First-principles data

Compound  Symmetry  Case  Theory  Remark  Highest-frequency Γ mode without LO–TO splitting [cm⁻¹]
ordered Hf0.5Zr0.5O2  Pmmn, no. 59  -1% biaxial strain in the (001) plane  PBEsol  without LO-TO splitting  685